First-principles data

## Cs2KSnOF5 (I4mm), -2.4% uniaxial strain along [110]
DFT-HSE06 results
calculated minimum direct band gap: 4.748 eV
E(ε) − E(0): 2.424 meV atom⁻¹
uniaxial stress σ (positive in tension): -1.552 GPa

## GeSiC (#46)
DFT-r2SCAN results
a-axis length: 2.578 Å
cell length b: 5.340 Å
c-axis lattice parameter: 11.91 Å
volumetric mass density: 4.568 g/cm³
average nearest-neighbor distance ⟨d<sub>NN</sub>⟩: 1.871 Å
minimum distance from Ge to its nearest neighbors: 2.164 Å

## Cr<sub>2</sub>N (chromium heminitride) (#60)
DFT (LDA) results
remark: doubtful: it includes the strain energy of another functional's geometry
E<sub>f</sub>: -0.65 eV per atom
experiment: Cr2N (P-31m): formation enthalpy -125.52 kJ/mol, or -0.43364 eV/atom (single crystal, 298.15 K, adopted from combustion calorimetry and nitrogen equilibrium pressures)

## Sr<sub>2</sub>MnNbO<sub>6</sub> (#225), initialized in the I4/mmm phase
LAK results
magnetic moment: 0.40 Bohr magnetons per atom

## CdPbCl<sub>6</sub> (#148)
mBEEF results
E<sub>f</sub>: -0.92 eV per atom

## Na4AuH3 (Fmmm)
r2SCAN50 results
calculated minimum direct band gap: 3.761 eV

## Pd<sub>4</sub>Ni (#166), AFM, alternating (0001) planes
DFT-PBEsol results
density of states within about 0.4 eV of the Fermi energy: 1.571 states/eV per atom
largest single-site spin moment (m<sub>max</sub>): 0.877 μ_B
total energy minus that of the run with ferromagnetic starting moments: 10.41 meV per Ni atom

## FePd<sub>3</sub> (#139)
DFT-PBEsol results
mean atomic volume: 14.0 Å^3/atom

## Ge2Bi2S5 (P-3m1), +2.4% biaxial strain in the (0001) plane
DFT (LDA) results
mean atomic volume: 22.4 Å^3/atom

## NbWCN (P3m1), at 9 GPa
DFT-PBEsol results
calculated E<sub>gap</sub>: 0.00 eV

## C<sub>9</sub>H<sub>10</sub>P<sub>2</sub> (#4)
HSE06+D3 results
mean atomic volume: 11.4 Å^3/atom

## Cs<sub>2</sub>InH<sub>5</sub> (#123)
vdW-DF3-opt1 results
mean atomic volume: 20.9 Å^3/atom

## Sn2Si2CGe3 (Cmm2)
DFT (LDA) results
remark: doubtful: it includes the strain energy of another functional's geometry
E<sub>f</sub>: 0.33 eV per atom

## BiGa<sub>2</sub>FeO<sub>6</sub> (#146)
DFT-PBEsol results
remark: not the ground state; without LO-TO splitting
highest-frequency Γ mode without LO–TO splitting: 649 cm⁻¹

## W<sub>3</sub>Mo<sub>2</sub> (#69), +1.5% [001] uniaxial strain
MS2 results
remark: doubtful
E(ε) − E(0): 3.853 meV atom⁻¹

## SrWF<sub>6</sub> (#149)
vdW-DF-cx results
E<sub>f</sub>: -3.00 eV per atom